Formula, System, Theory, Remark, Result
amorphous oxide of In and Zn in the atomic ratio 2:1, "Zn atom (bonded to 4 O; 2.86 Å from the defect) at interstitial H (charge -1; as H on metal; nearest metals In at 1.8 Å, In at 1.9 Å, Zn at 2.9 Å, In at 3.0 Å and In at 3.2 Å)", HSE06 on r2SCAN geometries, such values missed their lab check; a learned potential made the glass; usually not the lowest form at this charge, C_Q(⁶⁷Zn) -24.0 MHz
amorphous Ga-Zn oxide (Ga:Zn = 1:5), "Zn atom (bonded to 4 O; 3.99 Å from the defect) at an O vacancy (charge +2; the missing O was bonded to 1 Ga and 3 Zn; nearest metals Zn at 2.3 Å, Zn at 2.4 Å, Zn at 2.5 Å, Ga at 3.1 Å and Zn at 3.4 Å)", LAK on r2SCAN geometries, such values missed their lab check; a learned potential made the glass; includes a lasting rearrangement of the glass, C_Q(⁶⁷Zn) -15.5 MHz
amorphous 3:1:2 indium-gallium-zinc oxide, "Zn atom (bonded to 4 O; 4.00 Å from the defect) at an O vacancy (charge 0; the missing O was bonded to 2 In, 1 Ga and 1 Zn; nearest metals In at 1.7 Å, Ga at 1.8 Å, In at 2.7 Å, Zn at 2.7 Å and Ga at 3.6 Å)", DFT-r2SCAN, such values missed their lab check; a learned potential made the glass, C_Q(⁶⁷Zn) -13.7 MHz; asymmetry parameter η of the electric field gradient tensor 0.69
amorphous Ga-Zn oxide (Ga:Zn = 2:1), "Zn atom (bonded to 4 O at 1.93 to 2.11 Å), defect-free, quenched sample 8", HSE06 on r2SCAN geometries, such values missed their lab check; a learned potential made the glass, C_Q(⁶⁷Zn) 20.8 MHz
amorphous oxide of Ga and Zn in the atomic ratio 1:1, "Zn atom (bonded to 4 O; 3.88 Å from the defect) at an O vacancy with one H 3.9 Å away (charge -1; as H on metal; the missing O was bonded to 3 Ga; the metals nearest to the vacant site are Ga at 1.3 Å, Ga at 1.5 Å, Zn at 1.8 Å, Zn at 3.2 Å and Zn at 3.3 Å)", LAK on r2SCAN geometries, such values missed their lab check; a learned potential made the glass; metals trap two of the electrons, C_Q(⁶⁷Zn) 23.2 MHz
amorphous In-Ga-Zn oxide (In:Ga:Zn = 2:1:3), "Zn atom (bonded to 4 O; 3.93 Å from the defect) at an O vacancy (charge +2; the missing O was bonded to 2 In and 2 Zn; nearest metals Zn at 2.1 Å, In at 2.3 Å, In at 2.3 Å, Zn at 2.4 Å and Zn at 3.5 Å)", LAK on r2SCAN geometries, "such values missed their lab check; a learned potential made the glass; the sign means little, as η is near 1", C_Q(⁶⁷Zn) -16.9 MHz
amorphous oxide of In and Zn in the atomic ratio 5:1, "Zn atom (bonded to 4 O; 3.98 Å from the defect) at interstitial H (charge -1; as a hydroxyl; nearest metals Zn at 2.2 Å, In at 2.4 Å, In at 2.5 Å, In at 2.7 Å and In at 3.1 Å)", HSE06 on r2SCAN geometries, "such values missed their lab check; a learned potential made the glass; the structure isn't a minimum in HSE06; it may ionize in a larger cell; metals trap two of the electrons, and in HSE06 such forms are almost never as stable as charge +1; includes a lasting rearrangement of the glass", C_Q(⁶⁷Zn) 18.5 MHz
amorphous 10:1:1 indium-gallium-zinc oxide, "Zn atom (bonded to 5 O; to 4 O without the defect; 3.84 Å from the defect) at interstitial H (charge -1; as a hydroxyl; nearest metals In at 2.5 Å, In at 2.6 Å, In at 2.7 Å, In at 2.7 Å and In at 3.0 Å)", DFT-r2SCAN, "such values missed their lab check; a learned potential made the glass; it may ionize in a larger cell; metals trap two of the electrons, and in HSE06 such forms are almost never as stable as charge +1; includes a lasting rearrangement of the glass", C_Q(⁶⁷Zn) -9.6 MHz; asymmetry parameter η of the electric field gradient tensor 0.60